Computed values

Cs1 Na1 S1 (P4/nmm, no. 129) by r2SCAN and r2SCAN+rVV10 -> static dielectric constant 8.1
O9 P2 Sr1 V2 (Pnma, no. 62) by r2SCAN+U and HSE06 -> static dielectric constant 9.3
As3 Mg4 Na1 O12 (I-42d, no. 122) by DFT-r2SCAN -> static dielectric constant 7.5
La1 Mg1 O6 Sr1 Ta1 (Pc, no. 7) by DFT-r2SCAN -> static dielectric constant 24.5
B3 In1 O6 (C2, no. 5) by DFT-r2SCAN -> static dielectric constant 5.4
In1 S3 Sc1 (Cmc21, no. 36) by r2SCAN and r2SCAN+rVV10 -> static dielectric constant 12.2
Cl2 F1 Tb1 (C2/c, no. 15) by DFT-r2SCAN -> static dielectric constant 9.8
K2 P2 Si1 (Ibam, no. 72) by r2SCAN and r2SCAN+rVV10 -> static dielectric constant 8.8